DFT results

PtCuY2Ba2O8 in #62 by r2SCAN+U (remark: the magnetic order is undecided) → magnetization M 0.00 μB/atom
MnFeNi2B2 in P-42m by PBEsol (remark: the magnetic order is undecided) → magnetization M 0.00 μB/atom
VRhS4 in #62 by r2SCAN+rVV10 → magnetization M 0.33 μB/atom
InNd2Ge2 in #127 by r2SCAN (remark: 4f moments left out) → magnetization M 0.00 μB/atom
MnCr2 in #164 by r2SCAN+rVV10 → magnetization M 0.00 μB/atom
Mn2Gd2O7 in #36 by r2SCAN+U (remark: the magnetic order is undecided) → magnetization M 1.82 μB/atom
BeZnMgO3 in #182 by r2SCAN → magnetization M 0.00 μB/atom
In3Te4Br in #5 by rev-vdW-DF2 → magnetization M 0.00 μB/atom
Cu2Ge2Te3 in #194 by r2SCAN+rVV10 → magnetization M 0.00 μB/atom
Ga2InLuO6 in #61 by r2SCAN → magnetization M 0.00 μB/atom
Cu2Ni3W in #38 by r2SCAN → magnetization M 0.00 μB/atom
NaCaNi2Ti8N12 in C2/m by r2SCAN (remark: the magnetic order is undecided) → magnetization M 0.06 μB/atom